DFT (r2SCAN) run on AsDy₄S₃ [Pm3̄m, No. 221] finished: density = 7.83 g/cm³, states at Fermi level = 0.37 per eV per atom
DFT (r2SCAN) run on Al₃Ni₂Y [P6/mmm, No. 191] finished: density = 5.07 g/cm³, energy above competing phases = -7 meV/atom, cohesive energy = 4.72 eV/atom, states at Fermi level = 0.36 per eV per atom
DFT (r2SCAN) run on Cu2MnSe4 [P-3m1] finished: density = 5.66 g/cm³, energy above competing phases = -8 meV/atom, cohesive energy = 3.44 eV/atom, states at Fermi level = 0.53 per eV per atom
DFT (r2SCAN) run on ordered InTe₀.₅Se₀.₅ [P6̄m2, No. 187] finished: density = 5.33 g/cm³, energy above competing phases = 20 meV/atom, cohesive energy = 2.96 eV/atom
DFT (r2SCAN) run on BaZnOTe [P63mc] finished: density = 5.55 g/cm³, energy above competing phases = 36 meV/atom, cohesive energy = 4.00 eV/atom
DFT (r2SCAN) run on HfNTa [P3̄m1, No. 164] finished: density = 14.46 g/cm³, energy above competing phases = 120 meV/atom, cohesive energy = 7.53 eV/atom, states at Fermi level = 0.37 per eV per atom
DFT (r2SCAN) run on Fe₂Ni₅Zr₂ [C2/m, No. 12] finished: density = 8.28 g/cm³, energy above competing phases = 57 meV/atom, cohesive energy = 5.18 eV/atom, states at Fermi level = 0.72 per eV per atom
DFT (r2SCAN) run on thulium aluminum garnet (TmAG) finished: density = 6.58 g/cm³, energy above competing phases = -20 meV/atom [measured: density 6.476 g/cm³ (garnet)]
DFT (r2SCAN) run on Sc₂Zn₃ [I4/mmm, No. 139] finished: density = 5.41 g/cm³, energy above competing phases = 102 meV/atom, cohesive energy = 2.80 eV/atom, states at Fermi level = 0.39 per eV per atom
DFT (r2SCAN) run on B₃Mo₂ [P6₃/mmc, No. 194] finished: density = 7.27 g/cm³, energy above competing phases = 308 meV/atom, cohesive energy = 6.12 eV/atom, states at Fermi level = 0.46 per eV per atom
DFT (r2SCAN) run on AlAu₃Na₄ [R3m, No. 160] finished: density = 7.51 g/cm³, energy above competing phases = 116 meV/atom, cohesive energy = 2.51 eV/atom, states at Fermi level = 0.41 per eV per atom
r2SCAN+rVV10 run on Mg₂NSb [P6₃/mmc, No. 194] finished: density = 4.63 g/cm³, energy above competing phases = 29 meV/atom, cohesive energy = 3.50 eV/atom, states at Fermi level = 0.10 per eV per atom